Simulation summary

- CaGa2O7Sb2 (#155): HSE06 calculated Eg 4.2 eV
- CsMgI3 (P63/mmc): HSE06 calculated Eg 4.0 eV; vs observed: band gap 4.8 eV (CsNiCl3 type, approximate value)